Computed values

When a (201)-oriented AcSBr surface (space group Pnma) is calculated with r²SCAN+rVV10, the surface formation energy is 0.62 J/m^2.

When a (114)-oriented YbGa<sub>5</sub> surface (space group I4/mmm) is calculated with r²SCAN+rVV10, the surface formation energy is 0.85 J/m^2.

When a (100)-oriented Pt<sub>2</sub>Be surface (space group Fm-3m) (a different cut) is calculated with GGA-PBE, the surface formation energy is 1.70 J/m^2.

We ran r²SCAN+rVV10 on a (0001)-oriented Ta<sub>2</sub>N<sub>2</sub>Se surface (space group P-3m1) (a different cut) and found that its surface formation energy is 0.79 J/m^2.

When a (11-21)-oriented ReSiB<sub>2</sub>P<sub>3</sub> surface (space group P6<sub>3</sub>mc) is calculated with r²SCAN (remark: may be polar), the surface formation energy is 2.17 J/m^2.

We ran r²SCAN+rVV10 on the (100) surface of CsPaO3 (space group Fd-3m) and found that its surface formation energy is 1.01 J/m^2.

When the (01-11) surface of ThCu2P2 (space group P-3m1) is calculated with r²SCAN+rVV10, the surface formation energy is 0.91 J/m^2.

We ran GGA-PBE on a (010)-oriented ThRu surface (space group Cmcm) and found that its surface formation energy is 0.90 J/m^2.

When a (110)-oriented Ba<sub>4</sub>BiAs surface (space group P4/nmm) (a different cut) is calculated with GGA-PBE, the surface formation energy is 0.39 J/m^2.

We ran r²SCAN+rVV10 on a (110)-oriented PbTi<sub>2</sub>SnO<sub>6</sub> surface (space group P4mm) and found that its surface formation energy is 0.99 J/m^2.

We ran r²SCAN+rVV10 on a (001)-oriented LaSF surface (space group P4/nmm) and found that its surface formation energy is 0.75 J/m^2.

When a (010)-oriented CaBi<sub>2</sub> surface (space group Cmcm) is calculated with GGA-PBE, the surface formation energy is 0.40 J/m^2.

When a (210)-oriented Sc<sub>3</sub>SnB surface (space group Pm-3m) is calculated with r²SCAN+rVV10, the surface formation energy is 1.94 J/m^2.

We ran GGA-PBE on the (001) surface of Th2Ni (space group I4/mcm) (no spin) and found that its surface formation energy is 1.23 J/m^2.

We ran r²SCAN on a (111)-oriented PaRu<sub>3</sub>B surface (space group Pm-3m) and found that its surface formation energy is 2.54 J/m^2.

When a (11-2)-oriented CdI surface (space group C2/m) is calculated with r²SCAN+D4, the surface formation energy is 0.18 J/m^2.